ωB97M-V without VV10//ωB97X-D3(BJ) predicts that gaseous FeCpMe(CO) (name: carbonyl(cyclopentadienyl)(methyl)iron) has a permanent dipole moment of 1.39 D.
r2SCAN (VASP) gives Mo on Al's site at the antiphase boundary on (111) in Al3Sc (Pm-3m) (with a shift of 1/2[1-10], relative to its site in the bulk) (remark: not checked against measurements) a site energy ΔE with a coordination shell of 8 Al and 4 Sc, 1.1 Å from the central plane of the planar defect of -0.038 eV, a site energy ΔE with a coordination shell of 9 Al and 3 Sc, 1.1 Å from the central plane of the planar defect of -1.047 eV, a site energy ΔE with a coordination shell of 4 Sc and 8 Al, 3.5 Å from the central plane of the planar defect of 0.130 eV and a site energy ΔE with a coordination shell of 4 Sc and 8 Al, 10.6 Å from the central plane of the planar defect of 0.010 eV.
one-shot HSE06 on r2SCAN+rVV10 orbitals and geometries predicts that a slab model of the orthorhombic Pca21 ZrO2 (110) surface (free-standing, 8 cation layers) (polar axis c, with 3 × (O replaced by 2 F) on each face per 37 Å² cell) (remark: this method missed its lab check; it may have no barrier to the lower form; only metastable; the k-mesh can miss a band edge) has an ionization energy from the bulk VBM at the surface with the higher vacuum level of 10.38 eV and an ionization energy (IE) from the bulk VBM to the lower of the two faces' vacuum levels of 10.26 eV.
r2SCAN+rVV10 predicts that a free-standing (112) film of 8 cation layers cut from tetragonal (P42/nmc) HfO2 (indexed on a 3.6 × 3.6 × 5.2 Å cell, with 5 H2O taken up on each face per 36 Å² cell) (remark: not checked against measurements; the film left that phase as it relaxed, and what it became depends on the search) has an ECN of cation layer 1 from each surface, averaged over the two sides of 6.8, an ECN of cation layer 2 from each surface, averaged over the two sides of 6.6, an ECN of cation layer 3 from each surface, averaged over the two sides of 6.8 and an ECN of cation layer 4 from each surface, averaged over the two sides of 6.8.
LAK gives O on N's site in a stack of monoclinic HfO2(010) between TiN(001) electrodes with 7.5 more O per nm² (in the electrode's outer plane at interface 1, at a site bonded to 5 Ti, 9.4×10¹³ per cm²) (remark: one site in one model; only its sign was checked against measurements) an electron barrier shift (positive for an increase in effective work function) of 0.00 eV.
ωB97X-D3(BJ) gives the transition state of the gas-phase reaction CoCp(CO)2 + Si(OH)(NH2)3 → Co(OSi(NH2)3)(CO)2 + CpH (singlet path; second reactant: a molecular model of a silanol on nitride; surface modeled: silicon nitride) (remark: another of the model's groups binds in the highest saddle, which may lie too low) a H-C distance (forming bond) of 1.42 Å and a H–C Mayer bond order (forming bond) of 0.48.
RPBE on r2SCAN+rVV10 geometries gives a shorted capacitor of polar (Pca21) Hf0.5Zr0.5O2 (001) on Ti-ended TiN(111) and under W(110) (8 cation planes thick, ordered alloy, rock-salt TiN and bcc W strained to fit the film, abrupt single-domain model, polarization counted from cubic fluorite, polarized away from the top interface) (remark: the same calculation in HSE06 missed its lab check; the film became distorted at an interface) an electron Schottky barrier height with polarization pointing away from the interface of 1.19 eV, a φBn at the interface where P points from the film into the electrode of 0.42 eV, a hole barrier height for polarization directed away from the interface of 2.93 eV and a p-type Schottky barrier with polarisation pointing towards the interface of 3.69 eV.
PBEsol on rescaled r2SCAN geometries (VASP) predicts that P-site C at the (111) ISF in gallium phosphide (GaP) (F-43m) (charge -1) (remark: not checked against measurements; uncertain by about 0.005 eV from the potential step across the fault) has a dopant segregation energy at the site closest to the fault plane, taken from the side of the polar fault with the lower dopant energy, negative values meaning segregation is favored of 0.050 eV and a dopant segregation energy at the most favorable site near the fault, taken from the side of the polar fault with the lower dopant energy, negative values meaning segregation is favored of 0.002 eV.
ωB97M-V//ωB97X-D3(BJ) predicts that gaseous CoCp(CNMe) (name: (cyclopentadienyl)(methyl isocyanide)cobalt) has an E(cation//cation) − E(cation//neutral) of -0.19 eV.
transition-state theory on rev-vdW-DF2//r2SCAN+rVV10 gives the reaction [C5H6O2]H* + MoCl5 → [C5H6O2]MoCl4* + HCl at a full inhibitor layer of acetylacetone (enol) (bound by Hacac → C5H7O2* + ½ H2; 2.4 per nm²) on bare platinum(111) (1.67 nm² cell, gas at 10 Pa) (remark: not checked against measurements; with estimated vibrations) a kB T² d ln k/dT for the reaction from the adsorbed state at 400 °C of 0.82 eV, a log10 of the rate constant from the adsorbed state in s⁻¹ at 400 °C of 7.1, a log10(k_−1/s⁻¹) for the reverse step at 400 °C of 9.7, an Arrhenius activation energy of the gaseous product's desorption step, 400 °C of 0.32 eV, a common logarithm of k_des in s⁻¹ for the volatile product at 400 °C of 13.1 and a log10 of the probability of reaction per gas-surface collision at 400 °C of -6.6.
ωB97M-V/SMD//B3LYP-D4 gives the first transition state in the aqueous oxidation of the Si-Si bond of Si(OH)-Si across the dimer of a nine-atom cage cut from Si(100) and capped with H (a cluster model of silicon) by HO2⁻ (3 further explicit waters, etchant at 1 mol/L, multistep oxidation; at this point: Si-O forms) a Si-Si Wiberg bond order (bond to the leaving group) of 0.90, a partial charge on the central Si from IAO population analysis of 0.67 e, a leaving Si atom charge (IAO) of -0.01 e and a WBI(Si–O, forming) of 0.18.
PBE0-D3(BJ)/SMD//B3LYP-D4 gives the reaction of H2O2 with Si(OH)(GeH3)(SiH3)2 in water to give H2O and Si(OH)(SiH3)2(OGeH3) (undissociated molecules at 1 mol/L in pure water, no explicit solvent) (remark: checked against only a few measurements) a ΔG_rxn at 25 °C of -422.0 kJ/mol.
RPBE//r2SCAN+rVV10 gives the reaction H* + H* → H2(g) (recombinative desorption) with one atom from each of two neighbouring top atoms that aren't dimerised (SiH-H and SiH-H) on H-covered Si(001)-2×1, strained by −3.0% in its plane (2.22 nm² cell) (remark: not checked against measurements) a reaction energy to the separated products of -0.18 eV, a reaction energy with products still adsorbed of -0.16 eV and a desorption energy of the volatile product of -0.02 eV.
ωB97M-V/SMD//B3LYP-D4 predicts that the aqueous oxidation of the Ge-Ge bond of GeH(GeH3)2-GeH3 (a cluster model of germanium) by HO2⁻ (3 further explicit waters, etchant at 1 mol/L, one-step oxidation) (remark: this method missed its lab check; ωB97M-V's barriers for Ge and SiGe are far above those from measured etch rates) has a contribution of the gas-phase electronic energy to Δ‡G at T = 25 °C of -24.5 kJ/mol, an implicit solvation term in ΔG‡ (25 °C) of 90.7 kJ/mol, a ΔZPE‡ at 25 °C of 1.5 kJ/mol, a thermal enthalpy contribution to the Gibbs free energy of activation at 25 °C of 2.9 kJ/mol and an entropy term (-TΔS) of the free energy barrier at 25 °C of 48.3 kJ/mol.
LAK on r2SCAN geometries predicts that a Zn atom (bonded to 4 O; 3.37 Å from the defect) at interstitial H (charge -1; as H on metal; nearest metals Ga at 1.6 Å, Zn at 2.4 Å, Ga at 3.3 Å, Zn at 3.4 Å and Zn at 3.5 Å) in InGaZnO4 (amorphous, low density, 4.75 g/cm³) (remark: such values missed their lab check; a learned potential made the glass; usually not the lowest form at this charge) has a ⁶⁷Zn NQCC (C_Q) of -24.7 MHz.
RPBE ΔSCF on r2SCAN+rVV10 geometries gives an N atom (bonded to 2 C, and to W of the surface) of intact adsorbed pyridine on bare W(110) (coverage 0.88 per nm²) (remark: not checked against measurements) a core-level N 1s binding-energy shift (relative to N bonded to 2 C in gaseous pyridine, after adding the adsorbate-free surface's work function) of -1.77 eV.
rev-vdW-DF2//r2SCAN+rVV10 gives the reaction O-H* + MoO2Cl2 → O-MoO2Cl* + HCl at a full inhibitor layer of 3-hexyne (bound by hexyne + H* → C6H11*; 2.7 per nm²) on amorphous MoO3 with 4.1 OH/nm² (model of the native oxide on Mo) (1.46 nm² cell) (remark: not checked against measurements; from a constrained structure, not a true saddle; one patch of a glass that a learned potential made; the products lie above the transition state) a ΔETS (vs. separated reactants) of 0.25 eV and an ETS(inhibited) − ETS(uninhibited), each at its best site of 0.08 eV.
transition-state theory with Eckart tunneling on ωB97M-V//ωB97X-D3(BJ) gives the gas-phase reaction Zr(N(CH3)2)4 + cyclo[OSiH2OSiH2] → Zr(OSiH2OSiH2N(CH3)2)(N(CH3)2)3 (second reactant: a molecular model of a siloxane ring of two Si; surface modeled: silica) (remark: not checked against measurements; in ωB97M-V at 300 °C it's limited by collisions, so only an upper bound; overstated, as the saddle lies below the reactants) a log10(k∞/k_coll) at 100 °C of 0.0, a log10(k∞/k_coll) at 200 °C of 0.0, a log10(k∞/k_coll) at 300 °C of 0.0 and a log10(k∞/k_coll) at 400 °C of 0.0.
rev-vdW-DF2 gives one phosphorus atom incorporated on the niobium sublattice of NbSi2 at 4.1 Å below the silicon-terminated (10-12) face (P relaxes off the site) (remark: metastable, as a structure with a displaced host atom lies lower) a vertical position of P above the clean surface's outermost atoms of -3.84 Å, a deviation of the phosphorus atom from the regular lattice position of 0.89 Å, a shortest d(P–Si) of 2.33 Å, a shortest d(P–Nb) of 2.59 Å, a q_Bader(P) of -0.91 e and a maximum host-atom displacement Δr_max of 0.38 Å.
r2SCAN+rVV10//rev-vdW-DF2 gives the reaction TiF4* + SiI3* → TiF3* + SiFI3* on Si-terminated C49-TiSi2(021) (axes a < c < b) (remark: the same calculation in rev-vdW-DF2 missed its lab check; the surface itself rearranges; an adsorbate has partly split; further bonds break past the saddle) an energy barrier measured from the isolated adsorbed reactants of 0.25 eV.
harmonic transition-state theory on RPBE//rev-vdW-DF2 predicts that CHC* → C2* + H* on Mo(110) precovered with 14.3 O/nm² (1.12 nm² cell) (remark: the surface itself rearranges; the layer rearranges into a higher form than its reference, and a lower one may exist; an adsorbed atom has sunk below the surface; the search may have missed a lower arrangement of the layer; no saddle, and the path may rise further) has a log₁₀(k_−1/s⁻¹), reverse step, per site with θ = 1 for each reacting adsorbate, T = 300 °C of -3.3.
harmonic transition-state theory on RPBE//rev-vdW-DF2 predicts that the reaction CCHCHCHCCHC* → CHCCHCHCHC* + C* on Rh(211) has a log10(k1/s⁻¹), forward step, T = 200 °C of 0.1, a log10(k1/s⁻¹), forward step, T = 300 °C of 2.4, a log10(k1/s⁻¹), forward step, T = 400 °C of 4.0 and a log₁₀(k_−1/s⁻¹), reverse step, per site with θ = 1 for each reacting adsorbate, T = 300 °C of -1.5.
HSE06 on r2SCAN geometries gives an In atom (bonded to 5 O; 3.37 Å from the defect) at interstitial H (charge -1; as a hydroxyl; nearest metals Ga at 2.3 Å, In at 2.5 Å, In at 2.8 Å, In at 3.1 Å and In at 3.4 Å) in amorphous InGaO_x (In/Ga = 1/1) (remark: such values missed their lab check, which had only other elements; a learned potential made the glass; metals trap two of the electrons, and in HSE06 such forms are almost never as stable as charge +1; includes a lasting rearrangement of the glass) a ¹¹⁵In NMR quadrupolar coupling parameter C_Q of 224 MHz.
RPBE on r2SCAN geometries predicts that Ag(C) in tungsten carbide (WC) (P-6m2) (rich limits set by the pure elements or spontaneous vacancies, ignoring other compounds) (remark: not checked against measurements) has a solution energy of Ag under W-rich conditions, relative to bulk Ag of 9.58 eV and a solution energy of Ag under C-rich conditions, relative to bulk Ag of 9.99 eV.